{"compound": "Os grown pseudomorphically on Re(0001)", "system": "θ = 2 ML", "method": "r2SCAN+rVV10", "E_vac − EF [eV]": 5.37, "d_min(first layer–Re_sub) [Å]": 2.69, "atoms-in-molecules (AIM) charge per atom of the first layer [e]": -0.04, "absolute value of the Hirshfeld-projected spin moment per atom, top layer [μ_B]": 0.00, "top-layer d-band center, εd − EF [eV]": -1.64}